Simulation summary

Formula; Case; Method; Remark; Vertical trap level E_T − E_V(a-HfO2) for charge -3 → -2 [eV]; Lattice relaxation energy following the vertical -3 → -2 transition [eV]; ΔQ (-2/-3) [amu^½ Å]
substitutional C on an Hf site near the amorphous HfO2/amorphous SiO2 interface; interface 2, depth 0.1 Å into a-SiO2, 7 oxygen neighbors; HSE06; "one site in one model; a metastable level; includes a wider rearrangement of the stack; not converged with the cell's size; this method missed its lab check; includes rebonding"; 2.67; 2.62; 30.5